Computed values

[r²SCAN+rVV10] pristine TiN(100), surface Ti atom (bonded to 5 N, and to In of the adsorbate; 0.1 Å below the adsorbate-free surface's top heavy atom; one of 2 alike) beside the adsorbed product of the step InMe2* → InMe* + Me* (earlier: InMe3 dissociates at its bond to Me), coverage 0.86 per nm² (remark: the program warned about the relaxation's electronic state; the product may have lower forms): shortest bond length Ti-N = 2.03 Å, longest bond length Ti-N = 2.18 Å, bond length Ti-In (to the adsorbate) = 2.81 Å